## Ac4N2SeO2 in C2/m
r²SCAN results
remark: doubtful: the cell and its end members may not have kept one structure
formation energy referenced to the C2/m phases of Ac4N2O3 and Ac4N2Se3: 71.82 meV per atom